Computed values

| compound | system | method | remark | thermodynamic charge-state transition energy (+2/+1) measured from the valence band top of amorphous InGaZnO4 [eV] |
|---|---|---|---|---|
| Mg on Ga's site with added H near the interface of amorphous HfO2 on amorphous InGaZnO4 | 3.1 Å into the amorphous InGaZnO4 from interface 1 | TASK | one site in one model; a metastable level in HSE06; involves a charge at which the stack's own anions bond to each other; its depth differs with its charge; the same calculation in HSE06 missed its lab check | 1.32 |